Simulation summary

## CoCp2 adsorbed on amorphous Al2O3 with 7.2 F per nm², non-dissociative adsorption, θ = 0.90 nm⁻²
r2SCAN+rVV10 results
remark: one small patch, and a learned potential made the glass; the surface is metastable, as it has a lower form
deformation energy of the surface: 0.62 eV
deformation energy of the adsorbate: 0.21 eV
interaction energy of the deformed adsorbate and surface: -2.14 eV
nonlocal dispersion term of the adsorption energy: -0.38 eV

## amorphous In-Ga-Zn oxide (In:Ga:Zn = 2:3:1), O atom (bonded to 2 In and 1 Ga; 3.68 Å from the defect) at interstitial H (charge -1; as a hydroxyl; nearest metals In at 2.6 Å, Ga at 2.6 Å, In at 2.7 Å, Ga at 2.8 Å and In at 2.8 Å)
LAK on r2SCAN geometries results
remark: such values missed their lab check; a learned potential made the glass; metals trap two of the electrons, and in HSE06 such forms are almost never as stable as charge +1; includes a lasting rearrangement of the glass
quadrupole coupling C_Q of ¹⁷O: 5.10 MHz

## In-Zn-O in the amorphous phase (In:Zn at. ratio 5:1), O atom (bonded to 3 In; 2.03 Å from the defect) at interstitial H (charge -1; as a hydroxyl; nearest metals In at 2.5 Å, In at 2.5 Å, In at 2.6 Å, In at 2.9 Å and In at 2.9 Å)
r2SCAN meta-GGA results
remark: such values missed their lab check; a learned potential made the glass; the structure isn't a minimum in HSE06; it may ionize in a larger cell; metals trap two of the electrons, and in HSE06 such forms are almost never as stable as charge +1; includes a lasting rearrangement of the glass
quadrupole coupling C_Q of ¹⁷O: 5.26 MHz
field-gradient asymmetry η: 0.14

## conversion of surface-bound cyclo[C(CH3)(SiI2)CHCHCHCH] to surface-bound cyclo[C(CH3)(SiI)CHCHCHCH] and one iodine adatom on the scandium/silicon-terminated (010) face of ScSi (cell edges c < a < b)
harmonic transition-state theory on RPBE//rev-vdW-DF2 results
remark: further bonds break past the saddle
log10 of the backward rate constant in s⁻¹ (300 °C, per site at unit coverages): 8.3

## initially clean Mo(100) with 15.2 F atoms added per nm², recoil ejection of F from the surface, outward normal impulse on an outermost fluorine atom bound to the surface via 2 molybdenum neighbors, 0.79 nm² simulation cell at 0 K
PBEsol on r2SCAN geometries results
remark: the same calculation in r2SCAN missed its lab check on differences between elements' cohesive energies
frozen-atom removal energy (to take neutral F far away with every atom frozen): 5.08 eV

## InGaAs2, recoiling In atom, CuAu-ordered zinc blende structure, bonded to 4 As, 144-atom cell at 0 K, kicked along [0.59 -0.24 1], 47° from pointing at a bonded neighbour, on a line that passes 1.1 Å from the As atom 4.7 Å ahead, one trajectory after a recoil of 13.1 eV
r2SCAN molecular dynamics results
kinetic energy of the struck atom (at 76.1 fs): 2.98 eV
kinetic energy of the struck atom (at 111.08 fs): 0.76 eV
kinetic energy of the struck atom (at 169.88 fs): 0.33 eV
kinetic energy of the struck atom (at 252.38 fs): 0.24 eV
kinetic energy of the struck atom (at 376.92 fs): 0.19 eV
kinetic energy of the struck atom (at 556.92 fs): 0.08 eV

## WSe2, Se primary knock-on atom (PKA), 2H, PKA with 3 W neighbours, 150 atoms, T = 0 K, r2SCAN+rVV10 lattice, direction [-1 0.04 0.96 0.42], 4° from the closest bond vector, passing 0.2 Å from the W atom 2.5 Å ahead, one run with E_PKA = 35.7 eV
PBEsol on r2SCAN geometries results
remark: not checked against measurements
energy stored in the relaxed damage: 8.70 eV

## C (Fd-3m), O on C's site next to a vacancy of C, charge +1, spin 1/2, about Cs symmetry, nucleus: C with 4 C at 1.54 to 1.57 Å, 4.39 Å from the atom with the most spin, mean of 2 alike
r2SCAN on HSE06 geometries results
remark: may be spin-contaminated
net spin on the atom (in its Voronoi cell): -0.028 electrons

## monoclinic ZrO2 (P21/c), La on Zr's site next to Y on Zr's site, charge 0, atom: O with 2 Zr at 2.00 to 2.12 Å and 1 La at 2.23 Å, 2.2 Å from the defect
r2SCAN meta-GGA results
Bader charge of O (ground state): -1.29 e
change in the Bader charge of O (from the perfect crystal): 0.01 e

## In-Zn-O in the amorphous phase (In:Zn at. ratio 1:2), Zn atom (bonded to 4 O; 2.02 Å from the defect) at an O vacancy (charge +2; the missing O was bonded to 4 Zn; nearest metals Zn at 2.0 Å, Zn at 2.4 Å, Zn at 2.8 Å, Zn at 2.8 Å and Zn at 3.1 Å)
HSE06 on r2SCAN geometries results
remark: such values missed their lab check; a learned potential made the glass; includes a lasting rearrangement of the glass
quadrupole coupling C_Q of ⁶⁷Zn: 29.5 MHz

## β-Ga2O3 (C2/m), Pd dopant on a Ga site, charge 0, spin 1/2, on the Ga site with 6 O at a mean 2.00 Å, about C1 symmetry, nucleus: O with 2 Ga at 1.81 to 1.89 Å and 1 Pd at 2.17 Å, 2.17 Å from the atom with the most spin
HSE06 hybrid DFT results
principal ¹⁷O hyperfine value (smallest in size): -64.2 MHz
principal ¹⁷O hyperfine value (middle in size): -64.2 MHz
principal ¹⁷O hyperfine value (largest in size): -143 MHz
core-polarization part of the isotropic ¹⁷O hyperfine coupling: 21.4 MHz

## TiN (Fm-3m), decohesion at a (100) layer of ruthenium atoms substituting for titanium, 1 Ru per 4 primitive 2D cells (2.79 nm⁻²), neutral cell, 2.12 Å interlayer gap at the cut, mixed Ti/N termination on both sides, Ru at the relaxed free surface after fracture
r2SCAN meta-GGA results
remark: may depend on the slab's thickness
work function (of the face with Ru): 3.24 eV